Simulation summary

| Compound | Space group | Functional | Interband ε2 (3 eV) | Interband ε2 (5 eV) |
|---|---|---|---|---|
| Ca2MgIn | Fm-3m | r2SCAN meta-GGA | 6.5 | 2.2 |